We ran r²SCAN on r²SCAN+rVV10 geometries on a freestanding ZrO₂ membrane with (101) faces and 8 cation layers, derived from the polar oIII polymorph (Pca2_1) (polar direction c, surface excess of 3 O per 37 Å² on each side, as peroxo species) (remark: not checked against measurements; includes the effect of the field from its faces' net charge; the bare film is only metastable) and found that its energy change from the bare film (per O added as a peroxide, taking up O2, negative if favorable) is 0.253 eV.